Calculated properties

According to AM05, MgRh2CuB (P4/mmm) has a ΔEf of -0.33 eV/atom. According to PET-OMat-S (machine-learned potential), NaMgLa2 (Pmm2) has a V/N of 32.5 Å³/atom.